Calculated properties

| Formula | Symmetry | Method | Result |
|---|---|---|---|
| RhTiF6 | P-1 | r2SCAN+U | hole mass (at 29° from the normal to the ac plane) 4.8 m_e; hole mass (at 11° from c) 11 m_e |
| Sr3Sn2O7 | I4/mmm, No. 139 | r²SCAN | hole mass (in the ab plane) 3.0 m_e; hole mass (along c) 1.1 m_e |
| BiAuIn4Se8 | R3m, No. 160 | r2SCAN+rVV10 | hole mass (in the ab plane) 1.6 m_e; hole mass (along c) 1.1 m_e |
| C7H2NBr3 | P21/m, No. 11 | r2SCAN+rVV10 | hole mass (at 8° from [10−1]) 1.5 m_e; hole mass (at 20° from the normal to the bc plane) 2.9 m_e; hole mass (along b) 4.7 m_e |
| strontium chlorite | Ccce, No. 68 | r2SCAN+rVV10 | hole mass (along a) 2.0 m_e; hole mass (along b) 2.8 m_e; hole mass (along c) 8.8 m_e |
| K2LiBe2F7 | P-421m, No. 113 | r²SCAN | hole mass (in the ab plane) 23 m_e; hole mass (along c) 7.0 m_e |
| Na2MnSn2S6 | C2/m | r²SCAN | hole mass (along a) 1.6 m_e; hole mass (along b) 4.5 m_e |
| Sr2PaScAs4 | P2/m, No. 10 | r2SCAN+rVV10 | hole mass (at 7° from [101]) 0.27 m_e; hole mass (along b) 0.68 m_e; hole mass (at 4° from [10−1]) 5.9 m_e |
| CeInSn2Br8 | P2/m, No. 10 | r2SCAN+U | hole mass (along b) 0.53 m_e; hole mass (at 3° from [101]) 0.81 m_e; hole mass (at 6° from [10−1]) 3.3 m_e |
| KNpO3 | Pnma | r²SCAN | hole mass (along a) 8.8 m_e; hole mass (along b) 11 m_e; hole mass (along c) 17 m_e |
| BiScTeO6 | P-31c, No. 163 | r²SCAN | hole mass (in the ab plane) 0.73 m_e; hole mass (along c) 0.54 m_e |
| Fr2ThO3 | C2/m, No. 12 | r²SCAN | hole mass (at 7° from [10−1]) 1.2 m_e; hole mass (along b) 3.9 m_e; hole mass (at 14° from [101]) 5.2 m_e |